{"compound": "reaction Ni(tmeda)Cl2* + Al* → Ni(tmeda)Cl* + AlCl* on Al-terminated Ni2Al3(10-11)", "system": "tmeda: tetramethylethylenediamine", "method": "rev-vdW-DF2", "remark": "the barrier may be too low, as DFT didn't follow the whole path", "transition-state Ni–Cl bond length for the bond being broken [Å]": 3.84, "Cl-Al bond length in the transition state (forming bond) [Å]": 3.00, "modulus of the imaginary harmonic frequency of the transition structure on a rigid slab [cm^-1]": 61, "net charge on the adsorbate at the saddle point (Bader partitioning) [e]": -2.80, "E_ZPE(TS) − E_ZPE(IS) [eV]": -0.02}